| Compound | Symmetry | Theory | Total energy with respect to the rutile-type structure [meV/atom] |
|---|---|---|---|
| hafnium oxide | #180 | DFT-PBEsol | 347.6 |
| β-magnesium hydride | #205 | DFT (LDA) | 16.54 |